| compound | case | functional | remark | result |
|---|---|---|---|---|
| homogeneous gas-phase silylation step Nb(CH3)3Cl2 + SiH4 → Nb(SiH3)(CH3)3Cl + HCl | - | transition-state theory with Eckart tunneling on PW6B95-D3(BJ)//ωB97X-D3(BJ) | not checked against measurements | log₁₀[k∞(100 °C)/(cm³ molec⁻¹ s⁻¹)] -36.7; log₁₀[k∞(200 °C)/(cm³ molec⁻¹ s⁻¹)] -31.5; log₁₀[k∞(300 °C)/(cm³ molec⁻¹ s⁻¹)] -28.1; log₁₀[k∞(400 °C)/(cm³ molec⁻¹ s⁻¹)] -25.7 |
| gas-phase reaction RuO4 + Si(OH)(OSiH3)3 → RuO3(OSi(OSiH3)3)(OH) | second reactant: a molecular model of a lone silanol; surface modeled: silica | transition-state theory with Eckart tunneling on ωB97M-V//ωB97X-D3(BJ) | not checked against measurements | log₁₀[k∞(100 °C)/(cm³ molec⁻¹ s⁻¹)] -31.4; log₁₀[k∞(200 °C)/(cm³ molec⁻¹ s⁻¹)] -28.0; log₁₀[k∞(300 °C)/(cm³ molec⁻¹ s⁻¹)] -25.8; log₁₀[k∞(400 °C)/(cm³ molec⁻¹ s⁻¹)] -24.3 |
| gas-phase ligand exchange between GaF3 and BH3 to form GaHF2 and BH2F | - | transition-state theory with Eckart tunneling on r2SCAN-D4//ωB97X-D3(BJ) | not checked against measurements; in ωB97M-V at 300 °C it's limited by collisions, so only an upper bound; overstated, as the saddle lies below the reactants | log₁₀[k∞(100 °C)/(cm³ molec⁻¹ s⁻¹)] -9.2; log₁₀[k∞(200 °C)/(cm³ molec⁻¹ s⁻¹)] -9.2; log₁₀[k∞(300 °C)/(cm³ molec⁻¹ s⁻¹)] -9.1; log₁₀[k∞(400 °C)/(cm³ molec⁻¹ s⁻¹)] -9.1 |
| homogeneous gas reaction MoO2Br2 + CH3 → MoO2Br + CH3Br (abstraction route) | - | transition-state theory with Eckart tunneling on r2SCAN-D4//ωB97X-D3(BJ) | not checked against measurements | log₁₀[k∞(100 °C)/(cm³ molec⁻¹ s⁻¹)] -20.8; log₁₀[k∞(200 °C)/(cm³ molec⁻¹ s⁻¹)] -18.1; log₁₀[k∞(300 °C)/(cm³ molec⁻¹ s⁻¹)] -16.5; log₁₀[k∞(400 °C)/(cm³ molec⁻¹ s⁻¹)] -15.6 |
| gas-phase protolysis Ru(C2H5)Cp(CO)2 + HI → RuCpI(CO)2 + C2H6 | - | transition-state theory with Eckart tunneling on PBE0-D3(BJ)//ωB97X-D3(BJ) | the same calculation in ωB97M-V missed its lab check on rates | log₁₀[k∞(100 °C)/(cm³ molec⁻¹ s⁻¹)] -20.7; log₁₀[k∞(200 °C)/(cm³ molec⁻¹ s⁻¹)] -19.3; log₁₀[k∞(300 °C)/(cm³ molec⁻¹ s⁻¹)] -18.4; log₁₀[k∞(400 °C)/(cm³ molec⁻¹ s⁻¹)] -17.6 |
| gas-phase protolysis Ti(N(CH3)2)4 + CH3OH → Ti(N(CH3)2)3(CH3O) + HN(CH3)2 | - | transition-state theory with Eckart tunneling on PBE0-D3(BJ)//ωB97X-D3(BJ) | the same calculation in ωB97M-V missed its lab check on rates; overstated, as the saddle lies below the reactants | log₁₀[k∞(100 °C)/(cm³ molec⁻¹ s⁻¹)] -14.7; log₁₀[k∞(200 °C)/(cm³ molec⁻¹ s⁻¹)] -14.8; log₁₀[k∞(300 °C)/(cm³ molec⁻¹ s⁻¹)] -14.7; log₁₀[k∞(400 °C)/(cm³ molec⁻¹ s⁻¹)] -14.7 |
| gas-phase reaction MoO2Br2 + SiH3N(CH3)2 → MoO2(N(CH3)2)Br + SiH3Br | - | transition-state theory with Eckart tunneling on ωB97M-V//ωB97X-D3(BJ) | not checked against measurements | log₁₀[k∞(100 °C)/(cm³ molec⁻¹ s⁻¹)] -20.1; log₁₀[k∞(200 °C)/(cm³ molec⁻¹ s⁻¹)] -19.3; log₁₀[k∞(300 °C)/(cm³ molec⁻¹ s⁻¹)] -18.7; log₁₀[k∞(400 °C)/(cm³ molec⁻¹ s⁻¹)] -18.3 |
| the gas-phase protolysis Pt(CH2CHCH2)2 + HCOOH → Pt(CH2CHCH2)(HCOO) + CH3CHCH2 | - | transition-state theory with Eckart tunneling on ωB97M-V//ωB97X-D3(BJ) | this method missed its lab check on rates; part of the path wasn't followed, so the barrier may be higher | log₁₀[k∞(100 °C)/(cm³ molec⁻¹ s⁻¹)] -22.1; log₁₀[k∞(200 °C)/(cm³ molec⁻¹ s⁻¹)] -20.6; log₁₀[k∞(300 °C)/(cm³ molec⁻¹ s⁻¹)] -19.5; log₁₀[k∞(400 °C)/(cm³ molec⁻¹ s⁻¹)] -18.7 |
| the gas-phase oxidative addition CoCl2 + HCl → CoHCl3 | - | transition-state theory with Eckart tunneling on PBE0-D3(BJ)//ωB97X-D3(BJ) | the same calculation in ωB97M-V missed its lab check on rates; in ωB97M-V at 300 °C it's limited by the product's own Gibbs energy, so only an upper bound; spin-contaminated; a species has a lower, rearranged form; needs a change of spin, so may be far slower; may be far slower at low pressure; a path in another spin may be far faster | doublet-channel log_10[k∞(100 °C)/(cm³ molecule⁻¹ s⁻¹)] -40.5; doublet-channel log_10[k∞(200 °C)/(cm³ molecule⁻¹ s⁻¹)] -34.5; doublet-channel log_10[k∞(300 °C)/(cm³ molecule⁻¹ s⁻¹)] -30.5; doublet-channel log_10[k∞(400 °C)/(cm³ molecule⁻¹ s⁻¹)] -27.7 |
| homogeneous gas-phase silylation step Al(CH3)2Cl + SiH2Cl2 → Al(SiHCl2)(CH3)Cl + CH4 | - | transition-state theory with Eckart tunneling on PBE0-D3(BJ)//ωB97X-D3(BJ) | not checked against measurements | log₁₀[k∞(100 °C)/(cm³ molec⁻¹ s⁻¹)] -30.4; log₁₀[k∞(200 °C)/(cm³ molec⁻¹ s⁻¹)] -27.2; log₁₀[k∞(300 °C)/(cm³ molec⁻¹ s⁻¹)] -25.0; log₁₀[k∞(400 °C)/(cm³ molec⁻¹ s⁻¹)] -23.4 |
| the gas-phase reaction MoOF4 + Si(NH2)4 → Mo(OSi(NH2)3)(NH2)F4 | second reactant: a molecular model of an amino group; surface modeled: silicon nitride | transition-state theory with Eckart tunneling on PW6B95-D3(BJ)//ωB97X-D3(BJ) (ωB97X-V for some structures) | not checked against measurements; part of the path wasn't followed, so the barrier may be higher | log₁₀[k∞(100 °C)/(cm³ molec⁻¹ s⁻¹)] -23.4; log₁₀[k∞(200 °C)/(cm³ molec⁻¹ s⁻¹)] -21.6; log₁₀[k∞(300 °C)/(cm³ molec⁻¹ s⁻¹)] -20.5; log₁₀[k∞(400 °C)/(cm³ molec⁻¹ s⁻¹)] -19.6 |
| gas-phase ligand exchange between SiCl4 and Al(C2H5)3 to form SiCl3CH2CH3 and Al(C2H5)2Cl | - | transition-state theory with Eckart tunneling on r2SCAN-D4//ωB97X-D3(BJ) | not checked against measurements | log₁₀[k∞(100 °C)/(cm³ molec⁻¹ s⁻¹)] -26.1; log₁₀[k∞(200 °C)/(cm³ molec⁻¹ s⁻¹)] -23.9; log₁₀[k∞(300 °C)/(cm³ molec⁻¹ s⁻¹)] -22.4; log₁₀[k∞(400 °C)/(cm³ molec⁻¹ s⁻¹)] -21.4 |
| gas-phase ligand exchange between WCl5 and Zn(C2H5)2 to form W(C2H5)Cl4 and Zn(C2H5)Cl | - | transition-state theory with Eckart tunneling on PBE0-D3(BJ)//ωB97X-D3(BJ) | not checked against measurements; overstated, as the saddle lies below the reactants; strong spin-orbit coupling is left out | log₁₀[k∞(100 °C)/(cm³ molec⁻¹ s⁻¹)] -13.1; log₁₀[k∞(200 °C)/(cm³ molec⁻¹ s⁻¹)] -13.7; log₁₀[k∞(300 °C)/(cm³ molec⁻¹ s⁻¹)] -14.1; log₁₀[k∞(400 °C)/(cm³ molec⁻¹ s⁻¹)] -14.3 |
| the gas-phase ligand exchange Ru(EtCp)2 + AlH3 → RuH(EtCp) + AlH2(EtCp) | - | transition-state theory with Eckart tunneling on ωB97M-V//ωB97X-D3(BJ) | not checked against measurements; in ωB97M-V at 300 °C it's limited by the products' separation, so only an upper bound | log₁₀[k∞(100 °C)/(cm³ molec⁻¹ s⁻¹)] -44.3; log₁₀[k∞(200 °C)/(cm³ molec⁻¹ s⁻¹)] -36.0; log₁₀[k∞(300 °C)/(cm³ molec⁻¹ s⁻¹)] -30.7; log₁₀[k∞(400 °C)/(cm³ molec⁻¹ s⁻¹)] -26.9 |
| abstraction reaction Al(CH3)3 + H → Al(CH2)(CH3)2 + H2 in the gas phase | - | transition-state theory with Eckart tunneling on ωB97M-V//ωB97X-D3(BJ) | - | log₁₀[k∞(100 °C)/(cm³ molec⁻¹ s⁻¹)] -14.0; log₁₀[k∞(200 °C)/(cm³ molec⁻¹ s⁻¹)] -13.2; log₁₀[k∞(300 °C)/(cm³ molec⁻¹ s⁻¹)] -12.6; log₁₀[k∞(400 °C)/(cm³ molec⁻¹ s⁻¹)] -12.2 |
| gas-phase reaction Si(CH3)3(OCH3) + SiH(OSiH3)3 → Si(CH3)3(Si(OSiH3)3) + CH3OH | second reactant: a molecular model of a hydride; surface modeled: silica | transition-state theory with Eckart tunneling on PBE0-D3(BJ)//ωB97X-D3(BJ) | not checked against measurements | log₁₀[k∞(100 °C)/(cm³ molec⁻¹ s⁻¹)] -51.3; log₁₀[k∞(200 °C)/(cm³ molec⁻¹ s⁻¹)] -43.8; log₁₀[k∞(300 °C)/(cm³ molec⁻¹ s⁻¹)] -38.8; log₁₀[k∞(400 °C)/(cm³ molec⁻¹ s⁻¹)] -35.3 |
| the gas-phase ligand exchange Ru(Me-amd)2(CO)2 + Si2H6 → RuH(Me-amd)(CO)2 + CH3NC(CH3)N(CH3)SiH2SiH3 | Me-amd: N,N'-dimethylacetamidinate | transition-state theory with Eckart tunneling on PW6B95-D3(BJ)//ωB97X-D3(BJ) | not checked against measurements | log₁₀[k∞(100 °C)/(cm³ molec⁻¹ s⁻¹)] -27.9; log₁₀[k∞(200 °C)/(cm³ molec⁻¹ s⁻¹)] -25.5; log₁₀[k∞(300 °C)/(cm³ molec⁻¹ s⁻¹)] -23.9; log₁₀[k∞(400 °C)/(cm³ molec⁻¹ s⁻¹)] -22.7 |
| gas-phase protolysis IrCp(CO)2 + CH3OH → Ir(CH3O)(CO)2 + CpH | - | transition-state theory with Eckart tunneling on r2SCAN-D4//ωB97X-D3(BJ) | the same calculation in ωB97M-V missed its lab check on rates | log₁₀[k∞(100 °C)/(cm³ molec⁻¹ s⁻¹)] -27.2; log₁₀[k∞(200 °C)/(cm³ molec⁻¹ s⁻¹)] -23.2; log₁₀[k∞(300 °C)/(cm³ molec⁻¹ s⁻¹)] -20.9; log₁₀[k∞(400 °C)/(cm³ molec⁻¹ s⁻¹)] -19.7 |
| gas-phase ligand exchange between MoF6 and SiH(CH3)3 to form MoHF5 and SiF(CH3)3 | - | transition-state theory with Eckart tunneling on r2SCAN-D4//ωB97X-D3(BJ) | not checked against measurements; part of the path wasn't followed, so the barrier may be higher | log₁₀[k∞(100 °C)/(cm³ molec⁻¹ s⁻¹)] -22.7; log₁₀[k∞(200 °C)/(cm³ molec⁻¹ s⁻¹)] -20.9; log₁₀[k∞(300 °C)/(cm³ molec⁻¹ s⁻¹)] -19.8; log₁₀[k∞(400 °C)/(cm³ molec⁻¹ s⁻¹)] -19.0 |
| gas-phase reaction CH3C(O)OH + Si(OH)(OSiH3)3 → H2O + Si(OSiH3)3(OC(O)(CH3)) | second reactant: a molecular model of a lone silanol; surface modeled: silica | transition-state theory with Eckart tunneling on r2SCAN-D4//ωB97X-D3(BJ) | not checked against measurements | log₁₀[k∞(100 °C)/(cm³ molec⁻¹ s⁻¹)] -21.1; log₁₀[k∞(200 °C)/(cm³ molec⁻¹ s⁻¹)] -20.3; log₁₀[k∞(300 °C)/(cm³ molec⁻¹ s⁻¹)] -19.8; log₁₀[k∞(400 °C)/(cm³ molec⁻¹ s⁻¹)] -19.4 |
| gas-phase reaction TiCl4 + cyclo[CH2SiH2CH2SiH2] → Ti(CH2SiH2CH2SiH2Cl)Cl3 | second reactant: a molecular model of a carbosilane ring of two Si; surface modeled: a low-k organosilicate | transition-state theory with Eckart tunneling on r2SCAN-D4//ωB97X-D3(BJ) | not checked against measurements; another of the model's groups binds in the highest saddle, which may lie too low | log₁₀[k∞(100 °C)/(cm³ molec⁻¹ s⁻¹)] -33.1; log₁₀[k∞(200 °C)/(cm³ molec⁻¹ s⁻¹)] -29.2; log₁₀[k∞(300 °C)/(cm³ molec⁻¹ s⁻¹)] -26.7; log₁₀[k∞(400 °C)/(cm³ molec⁻¹ s⁻¹)] -24.8 |
| the gas-phase ligand exchange GeCl4 + SiH2Cl2 → GeHCl3 + SiHCl3 | - | transition-state theory with Eckart tunneling on ωB97M-V//ωB97X-D3(BJ) | not checked against measurements | log₁₀[k∞(100 °C)/(cm³ molec⁻¹ s⁻¹)] -38.7; log₁₀[k∞(200 °C)/(cm³ molec⁻¹ s⁻¹)] -33.7; log₁₀[k∞(300 °C)/(cm³ molec⁻¹ s⁻¹)] -30.4; log₁₀[k∞(400 °C)/(cm³ molec⁻¹ s⁻¹)] -28.1 |
| gas-phase abstraction Ru(C2H5)Cp(CO)2 + H → Ru(C2H4)Cp(CO)2 + H2 | - | transition-state theory with Eckart tunneling on ωB97M-V//ωB97X-D3(BJ) | not checked against measurements | log₁₀[k∞(100 °C)/(cm³ molec⁻¹ s⁻¹)] -13.8; log₁₀[k∞(200 °C)/(cm³ molec⁻¹ s⁻¹)] -13.2; log₁₀[k∞(300 °C)/(cm³ molec⁻¹ s⁻¹)] -12.8; log₁₀[k∞(400 °C)/(cm³ molec⁻¹ s⁻¹)] -12.4 |
| the gas-phase protolysis PtCl2(CO)2 + CH3CH(CH3)OH → Pt(CH3CH(CH3)O)Cl(CO)2 + HCl | - | transition-state theory with Eckart tunneling on PW6B95-D3(BJ)//ωB97X-D3(BJ) | the same calculation in ωB97M-V missed its lab check on rates | log₁₀[k∞(100 °C)/(cm³ molec⁻¹ s⁻¹)] -28.1; log₁₀[k∞(200 °C)/(cm³ molec⁻¹ s⁻¹)] -25.5; log₁₀[k∞(300 °C)/(cm³ molec⁻¹ s⁻¹)] -23.8; log₁₀[k∞(400 °C)/(cm³ molec⁻¹ s⁻¹)] -22.6 |